formula; space group; system; method; calculated E_g (direct) [eV]
Ge5SiN8; F-43m; -3% biaxial strain in (001), no Poisson relaxation; HSE06@PBE; 3.093
TiZrCa2O6; Fm-3m; -; AM05; 2.501
MgS; P63mc; -; optB86b-vdW; 3.363
Pb2ZnO3; -; freestanding sheet; r²SCAN+rVV10; 2.359